Computed values

formula & symmetry & system & theory & result \\
\hline
cubic Os$_6$UThB$_2$ & #225 & - & r²SCAN & net magnetization 0.06 Bohr magnetons per atom \\
orthorhombic Zr$_3$Si$_2$B$_4$ & #71 & - & GGA-PBE & formation energy from the elements -0.72 eV atom⁻¹ \\
Re3Tc & P63/mmc & (10-10) surface & r²SCAN & surface energy per unit area 2.91 J m⁻² \\
K2AuIn & Cmcm & - & r²SCAN & density ρ 4.41 g/cm3; ΔE vs. competing phases 70 meV per atom; energy of cohesion 2.10 eV atom⁻¹; density of states at the Fermi level 0.57 per eV per atom \\
Ag3NbSe3S & R3m & - & r2SCAN+rVV10 & formation energy from the elements -0.46 eV atom⁻¹ \\
tetragonal ordered Mg$_{0.5}$Zn$_{0.5}$Se & #122 & - & r²SCAN & formation energy from the elements -1.15 eV atom⁻¹ \\
SrAgSi & P-6m2 & - & r²SCAN & mean atomic volume 25.1 Å3/atom \\
orthorhombic FeLiNaO$_3$ & #43 & - & r2SCAN+U & density ρ 3.83 g/cm3; ΔE vs. competing phases 20 meV per atom \\
MnGaGe & P4/nmm & - & r²SCAN & density ρ 6.75 g/cm3; energy of cohesion 3.43 eV atom⁻¹; density of states at the Fermi level 0.432 per eV per atom \\
rhombohedral ZrY$_2$CaO$_6$ & #146 & - & r²SCAN & density ρ 4.80 g/cm3; ΔE vs. competing phases 35 meV per atom; energy of cohesion 7.00 eV atom⁻¹ \\
trigonal CsAsF$_6$ & #156 & temperature: 300 & PET-MAD, anharmonic (SCPH), static frequency at 300 K, on a structure that the potential relaxed and DFT didn't & static SCPH frequency of the lowest zone-center optical mode at room temperature using an MLIP 21 cm⁻¹ \\
beta-CrPO$_4$ & #63 & - & r²SCAN & density ρ 3.95 g/cm3; energy of cohesion 5.46 eV atom⁻¹ \\
tetragonal BePd$_3$Ni & #99 & - & r²SCAN & density ρ 10.20 g/cm3; energy of cohesion 4.42 eV atom⁻¹; density of states at the Fermi level 0.738 per eV per atom \\
cubic Tl$_4$Pt$_3$Gd$_4$ & #215 & - & r²SCAN & elastic shear modulus 19 GPa; E 53 GPa \\
hexagonal PtNiSi & #189 & - & r²SCAN & density ρ 12.39 g/cm3; ΔE vs. competing phases 25 meV per atom; energy of cohesion 5.62 eV atom⁻¹; density of states at the Fermi level 0.23 per eV per atom \\
monoclinic Fe$_2$LaCsO$_5$ & #14 & - & r2SCAN+U & mean atomic volume 15.4 Å3/atom \\
orthorhombic CoLi$_2$OS & #51 & - & r²SCAN & largest atomic magnetic moment 2.29 Bohr magnetons; saturation magnetisation μ_0M_s 0.00 T; energetic preference for ferromagnetism over the lowest-lying alternative ordering -88 meV per magnetic atom \\
CsTl2TaTe4 & I-42m & - & r2SCAN+rVV10 & formation energy from the elements -0.58 eV atom⁻¹ \\
K2NiF4-type MgRb$_2$F$_4$ & #139 & - & GGA-PBE & net magnetization 0.00 Bohr magnetons per atom \\
orthorhombic ZrCaO$_3$ & - & - & diffusion Monte Carlo on cohesion (with LDA's fixed nodes) & atomisation energy per atom calculated with diffusion QMC 6.87 eV atom⁻¹ \\
Cs4CrSiP4 & I222 & - & r2SCAN+rVV10 & formation energy from the elements -0.56 eV atom⁻¹ \\
LiCoPdF6 & Pnn2 & - & r²SCAN & formation energy from the elements -2.15 eV atom⁻¹ \\
tetragonal Y$_2$LaGe$_6$ & #115 & compare: mixture & LDA & LDA-calculated energy gap 0.00 eV \\
Li2BeSiO4 & Pmn21 & - & HSE & theoretical minimum direct band gap 7.59 eV \\